Within PET-OMAD-S+D3(BJ) (machine-learned potential), triclinic C8H6I4 in P-1, No. 2 (under 3 GPa) is found to have a volume of 13.3 Å³/atom.